Calculations on B migration along the Si⁰-Si³⁺-O path at the Si(001)/SiO₂ interface in charge state +1 (model A, entry 5, Si-Si bond length 2.33 Å, Si-O-Si bond angle 131°) with r2SCAN (CP2K, relaxed, force limit: 0.13, mesh: 1) yield a ΔE of the hop of 0.370 eV.
Calculations on Si migration along the Si⁰-Si³⁺-O path at the Si(110)/SiO₂ interface (model A, entry 7, Si-Si bond length 2.34 Å, Si-O-Si bond angle 131°) with HSE06 yield a ΔE of the hop of 0.05 eV.